How well do first-principles methods describe Sc2CrIr5B2 (P4/mbm)?

Lattice constant c
- measured: 3.064 Å (Ti3Co5B2 type, 298 K)
- calculated, r²SCAN: 3.041 Å

Lattice constant a
- measured: 9.373 Å (Ti3Co5B2 type, 298 K)
- calculated, r²SCAN: 9.387 Å